Simulation summary

formula; system; method; remark; result
an extra Cl atom in amorphous Ru37Ta37N26; in one cell, at the most stable site, with nearby atoms Ru 2.43, Ta 2.49, Ta 2.52, Ta 2.86, Ta 3.05, Ta 3.11 Å away, without zero-point energy; RPBE on rescaled r2SCAN geometries; "not checked against measurements; a site's energy may be too low, if the glass itself settled; a most stable site has a host atom moved to another place, and a lower one may have been missed; a learned potential made the glass"; solution energy at the most stable site (per atom, from Cl2 gas) 0.55 eV
single H atom inserted into amorphous Ti42C17N41; in one cell, at the most stable site, with nearby atoms C 1.10, N 2.11, N 2.48 Å away, without zero-point energy; PBEsol on rescaled r2SCAN geometries; "not checked against measurements; a learned potential made the glass"; solution energy at the most stable site (per atom, from H2 gas) -0.57 eV
an extra B atom in amorphous Ta36Si14N50; mean over cells, without zero-point energy; PBEsol on rescaled r2SCAN geometries; "not checked against measurements; the glass itself settled at a site, which makes this unsure; a most stable site has a host atom moved to another place, and a lower one may have been missed; a learned potential made the glass"; solution energy at the most stable site (per atom, from α-rhombohedral B) -0.52 eV
single Ar atom inserted into amorphous TiSi; mean of the supercells, without zero-point correction; RPBE on rescaled r2SCAN geometries; "not checked against measurements; a site's energy may be too low, if the glass itself settled; a most stable site has a host atom moved to another place, and a lower one may have been missed; a learned potential made the glass"; solution energy at the most stable site (per atom, from Ar gas) 4.40 eV
an extra C atom in amorphous Ru72B28; in one cell, at the most stable site, with nearby atoms Ru 1.97, Ru 2.00, Ru 2.03, Ru 2.03, Ru 2.11 Å away, without zero-point energy; RPBE on rescaled r2SCAN geometries; "not checked against measurements; a most stable site has a host atom moved to another place, and a lower one may have been missed; a learned potential made the glass"; solution energy at the most stable site (per atom, from diamond) 0.43 eV
single N atom inserted into amorphous Ru37Ta37N26; in one cell, at the most stable site, with nearby atoms Ru 2.00, Ta 2.04, Ta 2.05, Ta 2.06 Å away, without zero-point energy; r2SCAN; "not checked against measurements; a learned potential made the glass"; solution energy at the most stable site (per atom, from N2 gas) -1.46 eV
single H atom inserted into amorphous W64B20N16; one simulation cell, preferred (lowest-energy) site, with W at 1.85 Å, W at 1.88 Å and B at 2.26 Å, ZPE neglected; RPBE on rescaled r2SCAN geometries; "not checked against measurements; a learned potential made the glass"; solution energy at the most stable site (per atom, from H2 gas) 0.15 eV
an extra F atom in amorphous Ti47N33O20; in one cell, at the most stable site, with nearby atoms Ti 1.95, Ti 2.02, O 2.51 Å away, without zero-point energy; r2SCAN; "not checked against measurements; a site's energy may be too low, if the glass itself settled; a most stable site has a host atom moved to another place, and a lower one may have been missed; a learned potential made the glass"; solution energy at the most stable site (per atom, from F2 gas) -4.84 eV
single F atom inserted into amorphous Hf41Si11N48; mean of the supercells, without zero-point correction; PBEsol on rescaled r2SCAN geometries; "not checked against measurements; a most stable site has a host atom moved to another place, and a lower one may have been missed; a learned potential made the glass"; solution energy at the most stable site (per atom, from F2 gas) -4.90 eV
single C atom inserted into amorphous Ru37Ta37N26; in one cell, at the most stable site, with nearby atoms Ru 2.08, Ta 2.08, Ru 2.10, Ru 2.11, Ta 2.24, Ta 2.28 Å away, without zero-point energy; r2SCAN; "not checked against measurements; a cell of the glass isn't fully settled; a learned potential made the glass"; solution energy at the most stable site (per atom, from diamond) -0.52 eV
single C atom inserted into amorphous TiSi; one periodic cell, energetically preferred site, d(Ti) = 2.06, 2.10, 2.13, 2.19, 2.19, 2.21 Å, ZPE-uncorrected; r2SCAN; "not checked against measurements; a site's energy may be too low, if the glass itself settled; a most stable site has a host atom moved to another place, and a lower one may have been missed; a learned potential made the glass"; solution energy at the most stable site (per atom, from diamond) -0.70 eV
single B atom inserted into amorphous TiN; in one cell, at the most stable site, with nearby atoms N 1.48, Ti 2.23, Ti 2.43, Ti 2.44, Ti 2.48, Ti 2.58, Ti 2.63, Ti 2.67, Ti 2.83 Å away, without zero-point energy; PBEsol on rescaled r2SCAN geometries; "not checked against measurements; a learned potential made the glass"; solution energy at the most stable site (per atom, from α-rhombohedral B) -0.53 eV
single C atom inserted into amorphous Ta2N; in one cell, at the most stable site, with nearby atoms Ta 2.18, Ta 2.21, Ta 2.29, Ta 2.41, Ta 2.43, Ta 2.53, Ta 2.73 Å away, without zero-point energy; r2SCAN; "not checked against measurements; a most stable site has a host atom moved to another place, and a lower one may have been missed; a learned potential made the glass"; solution energy at the most stable site (per atom, from diamond) -1.36 eV
single C atom inserted into amorphous Ti47N33O20; one periodic cell, energetically preferred site, d(Ti) = 2.04, 2.08, 2.11, 2.13, 2.18, 2.29 Å, ZPE-uncorrected; PBEsol on rescaled r2SCAN geometries; "not checked against measurements; a site's energy may be too low, if the glass itself settled; a most stable site has a host atom moved to another place, and a lower one may have been missed; a learned potential made the glass"; solution energy at the most stable site (per atom, from diamond) -1.06 eV
an extra He atom in amorphous W2N; in one cell, at the most stable site, with nearby atoms N 2.20, W 2.22, N 2.23, N 2.24, W 2.40, N 2.46, N 2.50, W 2.77 Å away, without zero-point energy; PBEsol on rescaled r2SCAN geometries; "not checked against measurements; a learned potential made the glass"; solution energy at the most stable site (per atom, from He gas) 1.17 eV
single S atom inserted into amorphous Ti37Al27C36; in one cell, at the most stable site, with nearby atoms Ti 2.41, Ti 2.45, Ti 2.47, Ti 2.52, Ti 2.57, Ti 2.66, Al 2.69, Ti 2.86 Å away, without zero-point energy; RPBE on rescaled r2SCAN geometries; "not checked against measurements; a most stable site has a host atom moved to another place, and a lower one may have been missed; a learned potential made the glass"; solution energy at the most stable site (per atom, from triplet S2 gas) -1.21 eV
single C atom inserted into amorphous Ru70Ta30; in one cell, at the most stable site, with nearby atoms Ru 1.98, Ru 2.01, Ru 2.12, Ru 2.14, Ta 2.15, Ta 2.31 Å away, without zero-point energy; r2SCAN; "not checked against measurements; a learned potential made the glass"; solution energy at the most stable site (per atom, from diamond) -0.27 eV
single B atom inserted into amorphous Al60Ti40; in one cell, at the most stable site, with nearby atoms Al 2.18, Al 2.23, Ti 2.34, Ti 2.38, Ti 2.41, Al 2.42, Ti 2.42, Al 2.44 Å away, without zero-point energy; PBEsol on rescaled r2SCAN geometries; "not checked against measurements; a site's energy may be too low, if the glass itself settled; a most stable site has a host atom moved to another place, and a lower one may have been missed; a learned potential made the glass"; solution energy at the most stable site (per atom, from α-rhombohedral B) -0.99 eV
single C atom inserted into amorphous WN; one periodic cell, energetically preferred site, d(W) = 2.04, 2.11, 2.17, 2.23, 2.25, 2.31 Å, ZPE-uncorrected; RPBE on rescaled r2SCAN geometries; "not checked against measurements; a cell of the glass isn't fully settled; a most stable site has a host atom moved to another place, and a lower one may have been missed; a learned potential made the glass"; solution energy at the most stable site (per atom, from diamond) -0.13 eV
an extra N atom in amorphous Ru72B28; mean over cells, without zero-point energy; PBEsol on rescaled r2SCAN geometries; "not checked against measurements; a most stable site has a host atom moved to another place, and a lower one may have been missed; a learned potential made the glass"; solution energy at the most stable site (per atom, from N2 gas) 0.00 eV
single Ar atom inserted into amorphous WN; in one cell, at the most stable site, with nearby atoms N 2.53, N 2.57, W 2.65, N 2.73, N 2.75, W 2.82, N 2.90, W 3.25 Å away, without zero-point energy; RPBE on rescaled r2SCAN geometries; "not checked against measurements; a learned potential made the glass"; solution energy at the most stable site (per atom, from Ar gas) 4.28 eV
single C atom inserted into amorphous Mo2C; mean of the supercells, without zero-point correction; PBEsol on rescaled r2SCAN geometries; "not checked against measurements; a most stable site has a host atom moved to another place, and a lower one may have been missed; a learned potential made the glass"; solution energy at the most stable site (per atom, from diamond) -0.39 eV
single O atom inserted into amorphous W2N; mean of the supercells, without zero-point correction; PBEsol on rescaled r2SCAN geometries; "not checked against measurements; a site's energy may be too low, if the glass itself settled; a cell of the glass isn't fully settled; a most stable site has a host atom moved to another place, and a lower one may have been missed; the glass itself settled at a site, which makes this unsure; a learned potential made the glass"; solution energy at the most stable site (per atom, from triplet O2 gas) -3.46 eV
single F atom inserted into amorphous Ta4N; one cell, deepest site, neighbors: Ta (2.21 Å), Ta (2.23 Å), Ta (2.49 Å), Ta (2.55 Å), ZPE excluded; PBEsol on rescaled r2SCAN geometries; "not checked against measurements; a most stable site has a host atom moved to another place, and a lower one may have been missed; a learned potential made the glass"; solution energy at the most stable site (per atom, from F2 gas) -3.00 eV
single S atom inserted into amorphous TiN; one periodic cell, energetically preferred site, d(Ti) = 2.43, 2.46, 2.47, 2.48, 2.52, 2.59 Å, ZPE-uncorrected; r2SCAN; "not checked against measurements; a site's energy may be too low, if the glass itself settled; a most stable site has a host atom moved to another place, and a lower one may have been missed; a learned potential made the glass"; solution energy at the most stable site (per atom, from triplet S2 gas) -2.82 eV
single N atom inserted into amorphous W2C; single periodic cell, energetically preferred site, surrounded by W at 2.05, 2.05, 2.06, 2.09, 2.13 Å, static energies without ZPE; PBEsol on rescaled r2SCAN geometries; "not checked against measurements; a learned potential made the glass"; solution energy at the most stable site (per atom, from N2 gas) -1.43 eV